Simulation summary

Sb8Te3Se9 (Pm), -1% uniaxial strain along [010] by PBE+D3(BJ) => longest Te–X distance (X = first-shell neighbor) 2.955 angstrom, average Poisson strain 0.317 %
hafnium titanate (Pnc2), (001) in-plane biaxial strain of +1.2% by DFT (PBE) => V/N 12 Å^3/atom
Zn2SeTe (R3m) by DFT (PBEsol) => electron effective mass m* 0.08 m₀
VTaO4 (P-4m2) by DFT (PBEsol) => magnetic moment 0.3 Bohr magnetons per atom
AuGaSeTe (P4/mmm) by optB88-vdW (remark: doubtful) => density of states N(E) averaged over approximately E_F ± 0.2 eV 0.639 states/eV per atom
hcp Cu (P63/mmc), at 3 GPa by DFT (PBEsol) => density of states N(E) averaged over approximately E_F ± 0.2 eV 0.319 states/eV per atom
BST50 (Amm2), under 6 GPa pressure by DFT (PBEsol) => longest Sr–X distance (X = first-shell neighbor) 2.766 angstrom, volumetric change -3.561 %
Ge2Ga2Te5 (P-3m1), (0001) in-plane biaxial strain of -1.2% by rev-vdW-DF2 => unit-cell parameter a 4.072 angstrom, cell length c 16.81 angstrom, theoretical density 6.347 g cm⁻³, mean nearest-neighbor separation 2.828 angstrom, shortest bond length from Te to its first coordination sphere 2.732 angstrom, longest Te–X distance (X = first-shell neighbor) 3.080 angstrom
Cs2KLiCl4 (P4mm) by PET-OMat-S (machine-learned potential) (remark: without LO-TO splitting) => highest Γ-point phonon frequency 329 cm⁻¹
HfTiAs2Br2, sheet by DFT-LDA (remark: doubtful) => electron affinity 4.2 eV
α-tantalum hemicarbide (P-3m1), (0001) in-plane biaxial strain of +1% by DFT (PBE) => lowest zone-centre optic mode frequency (negative when imaginary) 121.2 cm⁻¹
AlB3N3P (Pmm2) by GFN1-xTB (tight binding) (remark: without LO-TO splitting) => highest Γ-point phonon frequency 1195 cm⁻¹